First-principles data

compound & symmetry & system & theory & remark & equilibrium activation energy for diffusion by the Ru vacancy mechanism, relative to its most stable site (Ru-rich limit) [eV] & equilibrium activation energy for diffusion by the Ru vacancy mechanism, relative to its most stable site (Ti-rich limit) [eV] \\
\hline
Ru-Ti compound RuTi & Pm$\bar{3}$m, No. 221 & Cd in solid solution, element-rich limits at μ$_{i}$ = μ$_{i}$(pure element) or where a vacancy formation energy reaches zero, other compounds neglected & r²SCAN & this method missed its lab check; this route is in doubt & 9.23 & 5.22 \\